Calculated properties

Within rev-vdW-DF2, NH2 adsorbed on a bare NiAl(110) slab (undissociated, 1.08 molecules/nm²) (remark: the same calculation in r2SCAN+rVV10 missed its lab check) is found to have a ΔE_ads (negative means binding) of -3.03 eV.

A free-standing 0.78 nm thick (001) film of MoSi2 in I4/mmm (6 atomic layers, both faces Si-terminated and cut 1.29 Å above the next Mo layer, 300 K, current along [010]) was studied in r²SCAN (remark: not checked against measurements; very sensitive to the Fermi level), where its ballistic Landauer conductance per width equals 3.21 G₀/nm, its Sharvin conductance per unit cross section G_Sh/A equals 0.318 ×10¹⁵ S/m², its bulk-normalized ballistic conductance per area equals 2.94 and its conductivity normalised by its bulk value at the same constant τ equals 2.28.

Within transition-state theory on optB88-vdW//r²SCAN+rVV10, HfCl4 adsorbed on a full inhibitor layer of (dimethylamino)trimethylsilane (bound by SiMe3(NMe2) + H* → SiC3H9* + C2H7N; 3.4 per nm²), less one molecule per cell, on amorphous InGaZnO4 with 6.9 OH per nm² (1.16 nm² cell, gas at 10 Pa) (remark: not checked against measurements; it binds more strongly between the inhibitors; one patch of a glass that a learned potential made; the slab has a lower form; with estimated vibrations) is found to have a log10 θ_eq of the intact molecule at 250 °C, neglecting reactions of -7.2.

hydrogen interstitial (H_i) in amorphous In-Ga oxide with In:Ga = 2:1 (N = 180 atoms, sample 6) was studied in HSE06 + transition-state theory with r²SCAN prefactors (remark: a learned potential made the glass; the activation energy is too high, to judge by measurements), where its log10 D (cm²/s) at 100 °C, q = +1 equals -20.2, its log10 D (cm²/s) at 200 °C, q = +1 equals -16.2, its log10 D (cm²/s) at 300 °C, q = +1 equals -13.6 and its log10 D (cm²/s) at 400 °C, q = +1 equals -11.7.

An In atom (bonded to 5 O; 3.52 Å from the defect) at an O vacancy (charge +2; the missing O was bonded to 3 In and 1 Zn; nearest metals In at 2.5 Å, In at 2.5 Å, In at 2.6 Å, Zn at 2.7 Å and In at 3.3 Å) in non-crystalline In–Ga–Zn oxide with [In]:[Ga]:[Zn] = 10:1:1 was studied in HSE06 on r²SCAN geometries (remark: such values missed their lab check, which had only other elements; a learned potential made the glass), where its C_Q (e²qQ/h) of ¹¹⁵In equals -135 MHz.

the gas-phase reaction RhCl(CO)2 → RhCl(CO) + CO was studied in a collision-limit estimate on CCSD(T)//PBE0-D3(BJ) with Lindemann falloff (remark: not checked against measurements; spin-orbit coupling is treated only roughly; the products need a change of spin), where its upper-limit log10 k (k in s⁻¹) at 300 °C with 100 Pa of N2 as bath gas equals -2.7.

the gas-phase dissociative electron attachment e⁻ + Hf(tBu)Cl3 → Hf(tBu)Cl2⁻ + Cl was studied in PBE0-D3(BJ)//ωB97X-D3(BJ) (remark: not checked against measurements), where its thermochemical threshold at 0 K equals 4.56 eV.

An O atom (bonded to 1 In and 2 Zn; to 2 In and 2 Zn without the defect; 3.49 Å from the defect) at an O vacancy holding one H (charge -1; as H on metal; the missing O was bonded to 1 In, 1 Ga and 1 Zn; nearest metals In at 1.7 Å, In at 2.0 Å, In at 2.3 Å, Zn at 2.3 Å and Zn at 3.7 Å) in non-crystalline In–Ga–Zn oxide with [In]:[Ga]:[Zn] = 5:1:6 was studied in LAK on r²SCAN geometries (remark: such values missed their lab check; a learned potential made the glass; the structure isn't a minimum in HSE06; metals trap two of the electrons, and in HSE06 such forms are almost never as stable as charge +1), where its ¹⁷O quadrupolar coupling constant C_Q equals 2.73 MHz.

Within rev-vdW-DF2, the reaction W(CH3NCH2)(N(CH3)2)* → W(N(CH3)2)* + CH3NCH2* on W(110) (remark: this method puts whole depositions too far uphill) is found to have a reaction energy with each species adsorbed separately of 0.65 eV.

A C atom (in C3H5O2; bonded to 2 O and C) of reacted EtCOOH (split into C3H5O2 (on Ta) and H (on Ta)) on bare cubic TaN(100), distorted (coverage 0.65 per nm²) was studied in r²SCAN on r²SCAN+rVV10 geometries (remark: the thin slab distorts; the surface is metastable, as it has a lower form; other products may be lower), where its ground-state q_Bader(C) equals 1.61 e, its net Bader charge of the core-ionized carbon atom, core-hole charge included equals 0.37 e and its Bader electrons gained by the adsorbate upon core-hole creation (overestimates the charge transfer) equals 1.01.

Within r²SCAN + one-dimensional multiphonon theory with HSE06 coupling, an O-for-N substitution (O(N)) in cubic BN (net spin moment: 1 μB for charge 0, 0 μB for charge -1) (remark: one charge is never the lowest (negative U); from an extrapolated curve; other routes probably dominate; such values missed their lab check badly, and real capture can be far faster) is found to have a direct multiphonon-emission cross section for valence-band hole capture at 300 K, q = -1 of 6.3e-23 cm².

Within r²SCAN, a Zn atom (bonded to 4 O; 2.32 Å from the defect) at interstitial H (charge +1; as a hydroxyl; nearest metals Zn at 2.3 Å, In at 2.6 Å, In at 2.6 Å, Zn at 2.6 Å and In at 2.9 Å) in amorphous indium-zinc oxide (2:1 In:Zn) (remark: such values missed their lab check; a learned potential made the glass) is found to have a ⁶⁷Zn quadrupolar coupling constant C_Q of -11.7 MHz and a quadrupolar asymmetry parameter η_Q of 0.13.

The As-H pair (As(Si)–H(i)) in α-quartz SiO2 in P3_221 (N↑ − N↓ equivalent to 1 μB at q = +1 and 0 μB at q = 0, higher-lying local minimum at q = +1) was studied in r²SCAN (remark: it has rearranged away from the named sites; one charge is never the lowest (negative U); such energies were too low in their lab check), where its vertical optical emission energy, conduction band to defect, charge +1 before capture equals 4.58 eV and its vertical photoionization energy for hole emission from charge state +1 equals 2.03 eV.

Within r²SCAN, missing O atom with H added, near the boundary of amorphous SiO2 on amorphous InGaZnO4 (model 2) (in the amorphous SiO2, 5.7 Å away from interface 2) (remark: one site in one model; the passivant doesn't stay bonded at the defect; its depth differs with its charge; this method missed its lab check) is found to have a length of the O-H bond, charge +3 of 0.972 Å, a harmonic O-H stretch frequency at charge +3 of 3557 cm⁻¹, an anharmonic O-H stretch wavenumber, charge state +3 of 3304 cm⁻¹, a harmonic O-D stretch wavenumber at charge state +3 of 2590 cm⁻¹ and an anharmonic O-D stretching frequency, charge state +3 of 2456 cm⁻¹.

F on N's site in wurtzite GaN in P63mc (charge +1, spin 1/2, about Cs symmetry, nucleus: Ga with 3 N at 1.90 to 1.91 Å and 1 F at 2.07 Å, 3.44 Å from the atom with the most spin, mean of 2 alike) was studied in HSE06 (remark: this charge is never the stable one; the isotropic part lacks core polarization), where its smallest-magnitude principal value of the ⁶⁹Ga hyperfine tensor equals 46.7 MHz, its gallium-69 hyperfine parameter along the principal axis of second-strongest coupling equals 47.5 MHz and its gallium-69 hyperfine parameter along the principal axis of strongest coupling equals 74.5 MHz.

Within binary-encounter-Bethe (BEB) theory on Hartree-Fock orbitals with an ωB97M-V threshold, gaseous SiH2(NsBu2) (name: (di-sec-butylamido)dihydridosilicon) (remark: not checked against measurements) is found to have a k_iz (Maxwellian, T_e = 2 eV) of 9.7e-16 m³/s, a k_iz (Maxwellian, T_e = 3 eV) of 5.9e-15 m³/s, a k_iz (Maxwellian, T_e = 5 eV) of 3.5e-14 m³/s and a k_iz (Maxwellian, T_e = 10 eV) of 1.8e-13 m³/s.

Within r²SCAN+rVV10//rev-vdW-DF2, Mo(c-CCHCHCHCH)* → Mo* + c-CCHCHCHCH* on Mo(111) (remark: this method puts whole depositions too far uphill) is found to have a reaction energy with each species adsorbed separately of 0.27 eV.

Within ωB97M-V//PBE0-D3(BJ), gaseous Mo(CO)5(thf) (thf: tetrahydrofuran) is found to have a ground-state spin multiplicity of 1.

An O atom (of a hydroxyl; neighbours Ga at 1.85 Å (which has 4 O), In at 2.10 Å (5 O); H at 0.997 Å; 1.0 Å from the defect) at interstitial H (charge -1; as a hydroxyl; nearest metals Ga at 2.5 Å, In at 2.7 Å, In at 3.0 Å, In at 3.0 Å and In at 3.3 Å) in non-crystalline In–Ga–Zn oxide with [In]:[Ga]:[Zn] = 3:1:1 was studied in r²SCAN (remark: not checked against measurements; a learned potential made the glass; it may ionize in a larger cell; metals trap two of the electrons, and in HSE06 such forms are almost never as stable as charge +1; includes a lasting rearrangement of the glass; without the cell's charged background, about 0.2 eV higher per unit of positive charge; with the core hole its sign may differ), where its initial-state contribution to the O 1s binding energy shift from the average over O atoms in the defect-free film equals 0.84 eV and its initial-state O 1s core-level binding energy shift relative to the same atom in the defect-free structure equals 0.26 eV.

the elementary step SiClF3* + * → SiF3* + Cl* on CoSi2(111) with Si termination was studied in r²SCAN+rVV10//rev-vdW-DF2 (remark: the same calculation in rev-vdW-DF2 missed its lab check), where its activation energy (E_a) relative to the adsorbed reactant state equals 0.90 eV and its TS energy vs. gas-phase reactant equals 0.60 eV.

the SiCl3⁻ + NiPr2 channel of dissociative attachment to SiCl3(NiPr2) in the gas phase was studied in ωB97M-V//ωB97X-D3(BJ) (remark: not checked against measurements), where its thermochemical threshold at 0 K equals 1.16 eV.

Within PBEsol (partly with r²SCAN force constants) + T-matrix and Boltzmann transport, a substitutional Co atom (Co(Si)) in c-Si (1×10²⁰ cm⁻³ of defects in the +1 charge state, neglecting phonon-carrier scattering) (remark: the same calculation in r2SCAN missed its lab check on dopants that give free carriers; from a small supercell, whose images affect the defect strongly; sensitive to a small gap between the defect's levels) is found to have a lattice thermal conductivity at 300 K with defect scattering from the mass difference only of 99.3 W/m-K and a κ_lat at 300 K with the defect modeled as a pure force-constant perturbation of 86.2 W/m-K.

a (100)-cut slab of B1-AlN (Fm-3m) with 4 cationic layers and vacuum on both sides (pristine surface) was studied in r²SCAN+rVV10 (remark: not checked against measurements), where its distance between cation planes 1 and 2, counting inward from the surface (average of top and bottom faces) equals 1.979 Å and its distance between cation planes 2 and 3, counting inward from the surface (average of top and bottom faces) equals 2.032 Å.

Cl solute atom at a CSL interface of Ir(111) and Ti(0001) (1 solute per 1.02 nm², 16:13 surface unit cell match, twist angle 13.9°, Ti strain 2.7% and 2.7%) was studied in PBEsol (remark: not checked against measurements; an idealized interface, with no sites tried inside the Ti; the interface's composition is only metastable; a lower structure may exist; a lower, rearranged form isn't counted), where its energy change on moving the solute from a substitutional site in bulk Ir to the most stable segregation site equals -2.04 eV.